First-principles data

formula & symmetry & system & functional & remark & result \\
\hline
ordered Hg$_{0.8}$Zn$_{0.2}$S$_{0.8}$Se$_{0.2}$ & R3m & - & r²SCAN & - & volume 25 Å³ per atom \\
ordered Ba$_{0.5}$Ca$_{0.5}$SnO$_{3}$ & P4/mmm & - & MACE-MPA-0 (machine-learned potential) & - & bulk modulus 142 GPa \\
Li2Ta2SeS3 & P3m1 & - & r²SCAN & - & conduction-band effective mass 0.50 mₑ \\
Ca$_{2}$Sr$_{2}$Sb$_{2}$S & I4/mmm & +4.5% shear deformation between [001] and [110] & MS-PBEl & - & harmonic mean of the directional hole effective masses 0.370 mₑ; strain-induced change in total energy 4.037 meV/atom; shearing stress (τ) 0.843 GPa \\
Sn$_{3}$CdSe$_{4}$ & R$\bar{3}$m & ordered, space group R3m, 12% unlike pairs & MACE-MPA-0 (machine-learned potential) & - & ΔH$_{f}$ -0.4 eV/atom \\
Sr2Ca2AsBiO & I4mm & -1.5% biaxial strain in the (110) plane & HSE06 & - & calculated VBM–CBM gap 1.5 eV \\
Al$_{2}$Cd$_{3}$S$_{5}$Se & R3 & - & GGA-PBEsol & - & calculated VBM–CBM gap 1.9 eV \\
Cs$_{2}$MnBr$_{4}$ (cesium tetrabromomanganate(II)) & I4/mmm & - & MACE-MPA-0 (machine-learned potential) & not the ground state & second-order elastic constant C$_{44}$ 3.52 GPa; ν$_{H}$ 0.194; longitudinal sound velocity v$_{l}$ (polycrystalline) 1.910 km/s; S-wave velocity of the polycrystalline material 1.177 km/s; Debye temperature (elastic) 113.4 K \\